crystal & symmetry & case & functional & remark & lattice thermal conductivity at 300 K (perpendicular to c) [W/(m K)] & lattice thermal conductivity at 300 K (along c) [W/(m K)] \\
\hline
4H-SiC & P63mc & Ni on C's site, 4H polytype, quasi-cubic (k) C site, neutral, 1e20 defects/cm³ & PBEsol (partly with r2SCAN force constants) + T-matrix and Boltzmann transport & the same calculation in r2SCAN missed its lab check; from a small supercell, whose images affect the defect strongly & 115 & 107 \\